## C-substituted Pca2₁ ZrO2, 3.12% of cation sites, zero pressure, one Zr31CO64 SQS
PBEsol results
remark: not checked against measurements
Hill-averaged bulk modulus: 199 GPa
Hill-averaged shear modulus: 96 GPa

## Si-substituted Pca2₁ Hf0.5Zr0.5O2, 3.12% of cation sites, zero pressure, one Zr16Hf15SiO64 SQS
HSE06 results
remark: not checked against measurements
Hill-averaged bulk modulus: 210 GPa
Hill-averaged shear modulus: 109 GPa